BiNaSe2(101) slab [#92]; r2SCAN+rVV10; valence band maximum below the vacuum level 4.93 eV
Sn3W2O9 [P-1], (001) surface; r²SCAN; valence band maximum below the vacuum level 7.20 eV
MoOF4 [I4], (110) surface; r²SCAN; valence band maximum below the vacuum level 10.54 eV
Ga2MgGeN4(102) slab [#121]; r²SCAN; valence band maximum below the vacuum level 5.26 eV
In4Sc6S13(201) slab [#12]; r²SCAN; valence band maximum below the vacuum level 6.36 eV
Sr6Ge3N4(100) slab [#68]; GGA-PBEsol; valence band maximum below the vacuum level 2.76 eV
ordered RbBr0.5Cl2.5(100) slab [#31]; r2SCAN+rVV10; valence band maximum below the vacuum level 6.66 eV
Au3AsS3(0001) slab [#164]; r2SCAN+rVV10; valence band maximum below the vacuum level 6.08 eV